First-principles data

LaScPt2Zn (I-4m2), (100) surface, 4.1 Å film
functional: MS-B86bl
remark: doubtful: it includes the strain energy of another functional's geometry
γ_surf: 1.15 J m-2

ScHfIrCo (110) (#216), 4.5 Å thick film
functional: PET-OMat-S (machine-learned potential)
γ_surf: 1.58 J m-2

PdAgS4 (010) (#13), 7.7 Å thick film
functional: N12
remark: doubtful: it includes the strain energy of another functional's geometry
γ_surf: 0.08 J m-2

Au3Cu2 (110) (#139), 4.0 Å thick film
functional: WC
remark: doubtful: it includes the strain energy of another functional's geometry
γ_surf: 1.67 J m-2
experiment: Cu0.4Au0.6 (alloy): mean surface energy 0.91 J/m² (1123 K)

ZrWO4 (110) (#141), 5.2 Å thick film
functional: HSE06
remark: doubtful: it includes the strain energy of another functional's geometry
γ_surf: 1.29 J m-2

TaNb6Co6 (10-11) (#166), 8.4 Å thick film
functional: PBEsol
γ_surf: 3.11 J m-2

La3Ga3Ge (010) (#44), 6.6 Å thick film
functional: r2SCAN
γ_surf: 1.24 J m-2

orthorhombic silver indium selenide (100), 11.0 Å thick film
functional: optB88-vdW
remark: doubtful: it includes the strain energy of another functional's geometry
γ_surf: 0.40 J m-2

Rb4PtAs2 (11-20) (#166), 11.6 Å thick film
functional: PBEsol
γ_surf: 0.26 J m-2

Mg3PtAu2 (101) (#123), 12.1 Å thick film
functional: r2SCAN
γ_surf: 1.27 J m-2

Pt7Ag5 (001) (#12), 20.6 Å thick film
functional: r2SCAN
γ_surf: 1.37 J m-2

Cu2InAlTe4 (100) (#82), 15.2 Å thick film
functional: PBEsol+D3(BJ)
remark: doubtful: it includes the strain energy of another functional's geometry
γ_surf: 0.88 J m-2

Cr8Ru (110) (#139), 6.0 Å thick film
functional: r2SCAN
remark: doubtful: the cells may be in different spin or electronic states, so their differences needn't come from the stated change
γ_surf: 2.61 J m-2

CoNiCuAl2 (P3m1), (11-20) surface, 7.8 Å film
functional: PBEsol
γ_surf: 1.80 J m-2

TaCuZn2 (P4mm), (110) surface, 7.9 Å film
functional: PET-OMat-S (machine-learned potential)
γ_surf: 1.60 J m-2

Au8InSn2 (100) (#12), 22.1 Å thick film
functional: HSE06
remark: doubtful: it includes the strain energy of another functional's geometry
γ_surf: 0.51 J m-2

MgZn4S4Se (Imm2), (100) surface, 5.8 Å film
functional: r2SCAN
γ_surf: 0.58 J m-2

Ba2Pt6GeAs (R-3m), (11-20) surface, 13.4 Å film
functional: PBEsol
γ_surf: 0.95 J m-2

Fe (iron) (#191), (10-10) facet, 4.5 Å thick film
functional: SCAN+rVV10
remark: doubtful: it includes the strain energy of another functional's geometry
γ_surf: 1.50 J m-2
experiment: Fe (phase not stated): mean surface energy 1.915 J/m² (at high temperature, in vacuum or inert gas, zero creep)

Ti2As (001) (#62), 16.3 Å thick film
functional: r2SCAN
γ_surf: 1.85 J m-2

MgS2 (Pa-3), (001) surface, 12.1 Å film
functional: HSE06
γ_surf: 0.41 J m-2

Hf3Ti2In (010) (#65), 6.6 Å thick film
functional: PBEsol
γ_surf: 2.18 J m-2

TiNbMo4Ru2 (10-10) (#166), 6.4 Å thick film
functional: PET-OMAD-S (machine-learned potential)
γ_surf: 2.78 J m-2

Ir2CuO6 (100) (#136), 8.9 Å thick film
functional: PBEsol
γ_surf: 1.64 J m-2

Cd2HgS2Se (010) (#44), 8.4 Å thick film
functional: HSE06
γ_surf: 0.28 J m-2

Sn2HgS3 (100) (#139), 7.9 Å thick film
functional: r2SCAN
γ_surf: 0.04 J m-2

Pd2AuBi4 (10-11) (#166), 7.8 Å thick film
functional: MACE-MPA-0 (machine-learned potential)
γ_surf: 0.41 J m-2

PdAu4In (100) (#12), 17.4 Å thick film
functional: r²SCAN+SOC
remark: doubtful: it includes the strain energy of another functional's geometry
γ_surf: 1.07 J m-2

La2Fe3 (P-3m1), (10-10) surface, 3.5 Å film
functional: MS-PBEl
remark: doubtful: it includes the strain energy of another functional's geometry
γ_surf: 1.24 J m-2

NbCrTe5 (P21/m), (100) surface, 8.8 Å film
functional: MS-B86bl
remark: doubtful: it includes the strain energy of another functional's geometry
γ_surf: 0.55 J m-2

Pt4NiCu4 (001) (#139), 7.3 Å thick film
functional: EAM (force field)
γ_surf: 2.33 J m-2

Co3NiCu2 (11-20) (#187), 3.7 Å thick film
functional: PBEsol
γ_surf: 2.56 J m-2